Simulation summary

[HSE06] Zr3Ca2O8 (C2/m, monoclinic), Ca-on-Zr antisite, on the 2a site, fractional coordinates 0, 0, 0: transition level above valence band (0/-2) = 1.35 eV, transition level below conduction band (0/-2) = 4.05 eV
[HSE06] CaMg3(CO3)4 (R32), La on Ca's site: transition level above valence band (+1/-1) = 5.57 eV, transition level below conduction band (+1/-1) = 1.46 eV